Calculated properties

Compound & Symmetry & Functional & Remark & MgF$_2$–CaF$_2$ mixing energy (P42/mnm endmembers as reference) [meV atom⁻¹] \\
\hline
Ca$_3$MgF$_8$ & Immm & PBEsol+D3(BJ) & doubtful: it includes the strain energy of another functional's geometry & 20.60 \\